Simulation summary

| formula | symmetry | case | theory | mean atomic volume [Å³/atom] |
|---|---|---|---|---|
| La$_{2}$PdZnP$_{2}$O$_{2}$ | P$\bar{4}$m2 | - | TM | 17.3 |
| TiV3C3 | R3m | -1.5% biaxial strain in the (0001) plane | CHGNet 0.3.0 (machine-learned potential) | 10.1 |